- CaZn2 in P63/mmc: DFT-r2SCAN cell volume per atom 19 Å³ per atom
- CuAlTeSe in I212121, neutral Te vacancy: r²SCAN+rVV10 total magnetic moment change ΔM upon vacancy formation 0.00 μB